Calculated properties

r2SCAN+SOC run on monoclinic ThBaCs2Se4 [P2/m, monoclinic] finished: r2SCAN E_g w/ SOC = 2.16 eV
r2SCAN+SOC run on triclinic AlAuTe2 [P-1, triclinic] finished: r2SCAN E_g w/ SOC = 1.07 eV
r2SCAN+SOC run on orthorhombic ReScLi2N4 [I2_12_12_1, orthorhombic] finished: r2SCAN E_g w/ SOC = 2.43 eV
r2SCAN+SOC run on tetragonal U2RaO7 [I4_1/amd, tetragonal] finished: r2SCAN E_g w/ SOC = 1.99 eV
r2SCAN+SOC run on orthorhombic Cu2SrSe2 [Fddd, orthorhombic] finished: r2SCAN E_g w/ SOC = 0.83 eV
r2SCAN+SOC run on rhombohedral SrLiTeI [R-3m, rhombohedral] finished: r2SCAN E_g w/ SOC = 2.94 eV
r2SCAN+SOC run on monoclinic ZnFrH3 [P2_1/c, monoclinic] finished: r2SCAN E_g w/ SOC = 4.04 eV
r2SCAN+SOC run on monoclinic ScYTl2Te4 [P2/m, monoclinic] finished: r2SCAN E_g w/ SOC = 0.24 eV
r2SCAN+SOC run on monoclinic TiPtS4 [P2/m, monoclinic] finished: r2SCAN E_g w/ SOC = 0.68 eV
r2SCAN+SOC run on monoclinic Ba2As3 [P2_1/c, monoclinic] finished: r2SCAN E_g w/ SOC = 0.85 eV
r2SCAN+SOC run on Ba6PN2F3 [C2/m] finished: r2SCAN E_g w/ SOC = 1.28 eV
r2SCAN+SOC run on trigonal ZnRaPH [P3m1, trigonal] finished: r2SCAN E_g w/ SOC = 1.68 eV
r2SCAN+SOC run on rhombohedral K7TaS6O24 [R-3, rhombohedral] finished: r2SCAN E_g w/ SOC = 4.02 eV
r2SCAN+SOC run on triclinic Rb2B4O5(OH)4·H2O [P-1, triclinic] finished: r2SCAN E_g w/ SOC = 5.80 eV
r2SCAN+SOC run on monoclinic Ag3SF [C2/m, monoclinic] finished: r2SCAN E_g w/ SOC = 0.07 eV
r2SCAN+SOC run on orthorhombic NbO2Cl [Pnma, orthorhombic] finished: r2SCAN E_g w/ SOC = 2.60 eV